Formula; Space group; System; Method; Hole mass (harmonic mean over directions) [m_e]; Shear modulus (Hill average) [GPa]; Young's modulus (Hill average) [GPa]; Elastic constant C11 [GPa]; Elastic constant C12 [GPa]
MgZnO2; P-6m2; -2% biaxial strain in the (0001) plane; PBEsol; 1.003; 49.07; 133.2; 231.7; 180.5